| compound | space group | system | method | remark | result |
|---|---|---|---|---|---|
| tetragonal AgSn5Sb4 | I4/mmm, no. 139 | - | DFT (PBEsol) | - | E_form 0.02 eV per atom |
| infinite-layer CaCuO2 | - | tungsten replacing calcium (W_Ca), 25% W doping | BEEF-vdW | - | density of states within about 0.4 eV of the Fermi energy 0.444 states/eV per atom |
| PbTe2 | Pnnm | (100) surface, 9.2 Å film | HSE06 hybrid DFT | - | workfunction 4.50 eV |
| tetragonal GaAl2P2Sb | I-4m2, no. 119 | - | DSH+SOC | - | computed maximum gap around the Fermi energy 1.530 eV; computed energy gap between occupied and unoccupied states 1.530 eV |
| orthorhombic ScGe2 (scandium digermanide) | Cmcm, no. 63 | aluminum replacing germanium (Al_Ge) (next to 2 Ge and 6 Sc), on 1 of 36 sublattice sites | r2SCAN+SOC | - | density of states within about 0.4 eV of the Fermi energy 0.386 states/eV per atom |
| trigonal HgB2C8N8 | P-3m1, no. 164 | - | r2SCAN+D3(BJ) | doubtful | hole effective mass (harmonic mean over directions) 3.550 m_0 |
| triclinic Ba4V2Se5S3 | P1, no. 1 | - | vdW-DF2 | - | density of states within about 0.4 eV of the Fermi energy 0.395 states/eV per atom; electron spin polarization in an energy window around EF 94.58 %; largest on-site spin moment 0.936 μB |
| rhombohedral Ba3La4O9 | R3, no. 146 | bromine replacing oxygen (Br_O) (site 3 of 3), on 1 of 18 sublattice sites | r2SCAN meta-GGA | - | unit cell dimension a 6.437 Å; cell parameter along the c axis 27.46 Å; mean dopant-site bond length (CN = 4) 3.147 Å; relative change in volume per atom 3.300 % |
| KHBr2 | I4/mcm | - | r2SCAN meta-GGA | - | E_form -1.24 eV per atom |
| orthorhombic Hf2N2Se(100) | Immm, no. 71 | 3.6 Å thick | HLE16 | - | electron affinity χ 4.13 eV |
| Ta3W | - | (110) film, about 9 Å thick, with Mo for the outermost W | HISS | - | density of states within about 0.2 eV of the Fermi energy 0.754 states/eV per atom |
| tetragonal CaPd2GeSi | I4mm, no. 107 | aluminum replacing silicon (Al_Si), on 1 of 5 sublattice sites | SG4 | - | density of states within about 0.4 eV of the Fermi energy 0.516 states/eV per atom |